* CH$_{3}$OH* dissociation to CH$_{3}$O* + H* on PF$_{3}$/Ru(0001) with 2.9 PF$_{3}$ species/nm², 1.02 nm² of surface per periodic cell: harmonic transition-state theory on rev-vdW-DF2 (remark: this method missed its lab check on clean surfaces' barriers; any barrier to entering the layer is left out) log10(reaction probability per collision from the gas) at 300 °C, site blocking by the layer ignored -1.9
* wurtzite GaN, point defect Rh$_\text{Ga}$, charge -1, spin 3/2, about C3v symmetry, nucleus: N with 3 Ga at 1.90 Å and 1 Rh at 2.13 Å, 2.13 Å from the atom with the most spin, mean of 4 alike: PBEsol on HSE06 geometries ¹⁴N isotropic hyperfine coupling constant 6.94 MHz, dipolar hyperfine coupling T of ¹⁴N (A∥ = A$_{iso}$ + 2T) 1.96 MHz, C$_{Q}$(¹⁴N) -0.26 MHz, site spin magnetisation (Voronoi-cell integration) 0.191 electrons
* cubic O$_{3}$Y$_{2}$, F$_\text{O}$–F$_\text{O}$ pair, charge +1, spin 1/2, about C1 symmetry, nucleus: Y with 4 O at 2.19 to 2.30 Å and 2 F at 2.32 to 2.42 Å, with the most spin: r²SCAN on HSE06 geometries (remark: this charge is never the stable one) site spin magnetisation (Voronoi-cell integration) 0.146 electrons
* vacancy-compensated Zn-doped Pca2₁ ZrO$_{2}$, Zn on 3.12% of cation sites and vacancies on 1.56% of O sites, (001) epitaxial film, biaxial strain of 0%, alloy modelled by one Zr$_{31}$ZnO$_{63}$ SQS, spatially uniform switching by oxygen transit through the metal planes, via Pbcm: r²SCAN (remark: the same calculation in r2SCAN+rVV10 missed its lab check; real films switch at far lower fields) homogeneous-switching coercive field from the path's steepest slope, forward 14.4 MV/cm, backward-switching intrinsic E$_{c}$, from the steepest gradient of the energy–polarization path 14.3 MV/cm
* amorphous oxide of In and Zn in the atomic ratio 2:1, O atom (bonded to 4 In; 2.73 Å from the defect) at an O vacancy holding one H (charge -1; as H on metal; the missing O was bonded to 3 In and 1 Zn; nearest metals In at 1.8 Å, In at 2.3 Å, Zn at 2.7 Å, In at 3.7 Å and In at 3.8 Å): LAK on r²SCAN geometries (remark: such values missed their lab check; a learned potential made the glass; it may ionize in a larger cell; metals trap two of the electrons, and in HSE06 such forms are almost never as stable as charge +1) ¹⁷O QCC (C_Q) 2.11 MHz
* initially bare Cu(110), then modified (added Br: 11.2 per nm²), recoil ejection of Br from the surface, kick along the outward normal to the Br atom, which has 4 Br-Cu bonds to the surface and lies 2.79 Å below the highest atom, 0.72 nm² cell at 0 K: r²SCAN+rVV10 on r²SCAN geometries (remark: the same calculation in r2SCAN missed its lab check on differences between elements' cohesive energies) energy cost of removing a neutral bromine atom with all atomic positions fixed 3.64 eV
* β-Ga$_{2}$O$_{3}$ in C2/m, S$_\text{O}$–Vac$_\text{Ga}$ pair, Ga site with 4 O neighbours at a mean 1.84 Å and O site with 3 Ga neighbours at a mean 1.87 Å, magnetic moment 0 μ_B at q = +3 and 1 μ_B at q = +2: r²SCAN (remark: it has rearranged away from the named sites; the same atoms are lower as another defect; one charge is never the lowest (negative U); one vibration describes it poorly; from an extrapolated curve; such values missed their lab check) Huang-Rhys parameter for charge state +2, from the relaxed geometry of charge state +3 74
* amorphous oxide of In and Ga in the atomic ratio 1:5, O atom (bonded to 2 In and 1 Ga; 3.96 Å from the defect) at interstitial H (charge -1; as H on metal; nearest metals Ga at 1.5 Å, Ga at 2.7 Å, Ga at 2.8 Å, Ga at 2.9 Å and Ga at 3.1 Å): HSE06 on r²SCAN geometries (remark: such values missed their lab check; a learned potential made the glass; usually not the lowest form at this charge) ¹⁷O QCC (C_Q) -3.86 MHz
* regular Al–O bond, near-interface, SiO$_{2}$ on Al$_{0.25}$Ga$_{0.75}$N polar faces, 0.1 Å into the amorphous SiO2 from interface 1, the metal face, (0001), of Al0.25Ga0.75N against SiO2, total charge 0, reaction: Al-O + H2O → Al-OH + H-O: HISS (remark: one path at one site in one model; may include a change elsewhere in the stack; not checked against measurements) E$_{a}$ (forward) 2.43 eV, reverse barrier 0.16 eV, ΔE = E$_{final}$ − E$_{initial}$ 2.27 eV
* H$_{2}$O$_{2}$/NH$_{3}$ oxidation of the Ge-Ge bond in GeH(GeH$_{3}$)(OH)-GeH$_{3}$, a cluster model of germanium, in water, +3 explicit H2O, [etchant] = 1 mol/L, preassociated, alternative to the lowest path, stepwise oxidation: r²SCAN-D4/SMD//B3LYP-D4 (remark: this method missed its lab check; ωB97M-V's barriers for Ge and SiGe are far above those from measured etch rates) maximum Gibbs energy rise from the reactants or any minimum to a later transition state at 25 °C 63.8 kJ/mol
* amorphous In-Ga-Zn oxide (In:Ga:Zn = 3:2:1), O atom (neighbours In at 2.07 Å (which has 5 O), In at 2.16 Å (5 O), In at 2.17 Å (5 O), In at 2.30 Å (5 O)), defect-free, quenched sample 6, 1 eV broadening, energy scale calibrated to ZnO's measured peak: r²SCAN with half a core hole (remark: not checked against measurements; a learned potential made the glass) oxygen K-edge photoabsorption cross section at peak 1 of 2 1.17 Mb, O K-edge XAS peak cross-section (peak 2 of 2) 1.02 Mb
* the aqueous cleavage of the Si-N bond of Si(OH)3-NHSiH3 (a cluster model of silicon nitride) by F⁻, 2 further explicit waters, etchant at 1 mol/L, associative path: ωB97M-V/SMD//B3LYP-D4 (remark: this method missed its lab check; in ωB97M-V/SMD it lies below a neighboring minimum, so is no barrier from that side) Gibbs free energy change at 25 °C from the isolated reactants to the third transition state (transfer of hydrogen) 47.1 kJ/mol, ΔG$_{TS4}$ relative to the sum of the isolated reactants (Si-N scission, T = 25 °C) 33.1 kJ/mol
* SiH3SiH2 adsorbed on Rh(111) precovered with 2.5 Me-amd per nm², 1.57 nm² cell, Me-amd: N,N'-dimethylacetamidinate: rev-vdW-DF2 (remark: an adsorbate has partly split) net charge of the adsorbed species by Bader analysis 1.26 e, work function shift upon adsorption 0.02 eV, wavenumber of the stiffest harmonic adsorbate mode 2055 cm^-1
* interstitial chlorine just below the silicon-terminated (110) surface of Mo$_{3}$Si, most stable subsurface site at depths of 2.15 to 4.3 Å, 1.5 Cl per nm²: RPBE on rescaled rev-vdW-DF2 geometries (remark: the same calculation in rev-vdW-DF2 missed its lab check on pure metals) E$_{abs}$ of Cl (gas ref. HCl − 0.5 H$_{2}$, exothermic negative) 7.77 eV, E$_{rel}$ with respect to Cl_ads 8.38 eV
* gas-phase reaction WOCl$_{2}$I$_{2}$ + HI → WOClI$_{3}$ + HCl: PW6B95-D3(BJ)//ωB97X-D3(BJ) (remark: the same calculation in ωB97M-V missed its lab check on activation energies) enthalpy of activation at 298 K (singlet pathway, from separated reactants) 37.8 kJ/mol
* amorphous indium gallium zinc oxide with an atomic ratio of In:Ga:Zn = 1:4:1, In atom (bonded to 6 O; 2.26 Å from the defect) at an O vacancy holding one H (charge -1; as H on metal; the missing O was bonded to 1 In, 2 Ga and 1 Zn; nearest metals Ga at 1.7 Å, Zn at 2.1 Å, In at 2.3 Å, Ga at 2.6 Å and Ga at 3.4 Å): LAK on r²SCAN geometries (remark: such values missed their lab check, which had only other elements; a learned potential made the glass; metals trap two of the electrons, and in HSE06 such forms are almost never as stable as charge +1; includes a lasting rearrangement of the glass) QCC C_Q for In-115 149 MHz